crystal, space group, method, states at Fermi level with spin-orbit coupling [per eV per atom]
AuBa4Se3, Pm-3m, r2SCAN+rVV10, 0.35